Crystal	Space group	Case	Functional	Result
Mg	Fm-3m	(311) surface, 8.1 Å film	r2SCAN meta-GGA	N(E) within ~0.2 eV of EF 0.461 states/eV per atom
ordered Sn₀.₂₅Ge₀.₁₂₅Si₀.₆₂₅	Cm	-	GGA-PBE	volume per atom 24 Å^3/atom